a (10-10)-oriented 2H-GaCuO2 surface (7.6 Å thick) was studied in PET-MAD-S 1.6 (machine-learned potential), where its surface energy equals 0.88 J/m².
Within PET-OMat-S (machine-learned potential), a (101)-oriented tetragonal WSi2 surface (8.9 Å thick) is found to have a surface energy of 2.12 J/m².
Within PBEsol, a (001)-oriented Co2Fe surface [#63] (6.1 Å thick) is found to have a surface energy of 2.44 J/m².
Within PBEsol, a (100)-oriented Cr2AsSb surface [#31] (5.5 Å thick) is found to have a surface energy of 1.42 J/m².
Within PBEsol, the (001) surface of Sn [Cmce] (9.7 Å film) (remark: doubtful: it includes the strain energy of another functional's geometry) is found to have a surface energy of 0.45 J/m². As measured, Sn (phase not stated) has a mean surface energy of 0.68 J/m² (at melting point).
Within PBEsol, a (11-20)-oriented Bi2SnZn surface [#160] (4.6 Å thick) is found to have a surface energy of 0.37 J/m².
Within PBE, a (110)-oriented B2 LaMg surface (8.4 Å thick) is found to have a surface energy of 0.78 J/m².
a (11-20)-oriented Al4RhCo surface [#166] (8.1 Å thick) was studied in WC (remark: doubtful: it includes the strain energy of another functional's geometry), where its surface energy equals 1.56 J/m².
Within PBEsol, the (110) surface of Ta [Im-3m] (9.3 Å film) is found to have a surface energy of 2.57 J/m². Experiment gives Ta (Im-3m) a mean surface energy of 2.5 J/m² (solid at melting point).
Within PET-MAD-S 1.6+D3(BJ) (machine-learned potential), a (001) slab of villiaumite (NaF) (13.9 Å thick) is found to have a surface energy of 0.54 J/m².
Within PBE, the (10-10) surface of PbCdTe2 [R-3m] (7.8 Å film) is found to have a surface energy of 0.22 J/m².
Within PBEsol, the (11-20) surface of GeSi2C2Sn [P3m1] (7.0 Å film) is found to have a surface energy of 1.12 J/m².
Within SevenNet-0 (machine-learned potential), the (111) surface of Ag [Fm-3m] (4.7 Å film) is found to have a surface energy of 0.77 J/m². Experimentally, Ag (Fm-3m) has a mean surface energy of 1.14 J/m² (crystal-vapor).
Within PBEsol, a (110)-oriented AlCuTi2 surface [#47] (4.6 Å thick) (remark: doubtful: the cells may differ in a second way, such as a distortion that only some of them made, so their differences needn't come from the stated change) is found to have a surface energy of 1.91 J/m².
a (010)-oriented TaTiSi4 surface [#38] (5.3 Å thick) was studied in SevenNet-0 (machine-learned potential), where its surface energy equals 1.74 J/m².
a (010)-oriented MoTiSi2 surface [#11] (4.0 Å thick) was studied in SevenNet-0 (machine-learned potential), where its surface energy equals 1.56 J/m².
Within r2SCAN, a (10-10)-oriented GaAl5N6 surface [#157] (4.7 Å thick) is found to have a surface energy of 2.58 J/m².
Within PBE, a (11-20)-oriented Ga3AsSb2 surface [#156] (6.4 Å thick) is found to have a surface energy of 0.47 J/m².
a (11-20)-oriented CuCo surface [#166] (7.4 Å thick) was studied in AM05 (remark: doubtful: it includes the strain energy of another functional's geometry), where its surface energy equals 2.66 J/m².
Within PET-OMat-S (machine-learned potential), a (100)-oriented AlNi2Hf2 surface [#127] (7.0 Å thick) is found to have a surface energy of 2.03 J/m².
Within SevenNet-0+D3(BJ) (machine-learned potential), a (010)-oriented InLiF4 surface [#60] (11.7 Å thick) is found to have a surface energy of 0.65 J/m².
Within WC, a (0001) slab of low quartz (SiO2) (7.3 Å thick) (remark: doubtful: it includes the strain energy of another functional's geometry) is found to have a surface energy of 2.33 J/m². As measured, SiO2 (quartz, P3121) has a mean surface energy of 0.78 J/m² (powder).
a (11-20)-oriented CaKCO3F surface [#187] (5.2 Å thick) was studied in MACE-MPA-0 (machine-learned potential), where its surface energy equals 0.45 J/m².
a (11-20)-oriented CuNiFe surface [#156] (5.0 Å thick) was studied in SevenNet-l3i5 (machine-learned potential), where its surface energy equals 1.67 J/m².
a (11-20)-oriented AlGa2PSb2 surface [#156] (4.2 Å thick) was studied in PET-OMAD-S (machine-learned potential), where its surface energy equals 0.48 J/m².
Within PBE, a (11-20)-oriented MoZr3N4 surface [#187] (4.7 Å thick) is found to have a surface energy of 1.83 J/m².
Within PBEsol, a (10-10)-oriented Li2NaH3 surface [#164] (7.9 Å thick) is found to have a surface energy of 0.76 J/m².
Within PET-OMat-S (machine-learned potential), a (110)-oriented Ru2TiTa surface [#123] (8.7 Å thick) is found to have a surface energy of 2.23 J/m².
The (101) surface of tetragonal YBa2Cu3O6 [P4/mmm] (11.1 Å film) was studied in PW91 (remark: doubtful: it includes the strain energy of another functional's geometry), where its surface energy equals 0.85 J/m².
Within PBEsol, a (100)-oriented Cu2SrSb2 surface [#129] (4.5 Å thick) is found to have a surface energy of 0.65 J/m².
Within r²SCAN+D3(BJ)-ATM, a (311)-oriented cubic SrF2 surface [#225] (10.6 Å thick) is found to have a surface energy of 1.09 J/m². In the lab, SrF2 (fluorite, Fm-3m) shows a surface energy of 0.42 J/m² (controlled cleavage).
a (110)-oriented ferroelectric NaNO2 surface (9.1 Å thick) was studied in MACE-MPA-0 (machine-learned potential), where its surface energy equals 0.19 J/m².